Calculated properties

| compound | space group | functional | result | measured |
|---|---|---|---|---|
| Ruddlesden-Popper Ba2ZrO4(001) | I4/mmm, #139 | r2SCAN | electron affinity (semilocal DFT) 0.34 eV; ionization potential (semilocal DFT) 3.95 eV | - |
| beta-Zn2P2O7 | - | r2SCAN | crystal density 4.28 g/cm^3; E_coh 4.87 eV per atom | Zn2P2O7 (α, C2/c): density 4.13 g/cm³ (single crystal, X-ray density, X-ray diffraction) |